Calculated properties

Formula	Symmetry	Functional	ΔE_f [eV atom⁻¹]
pilsenite (Bi4Te3)	#166	r²SCAN+D4	-0.19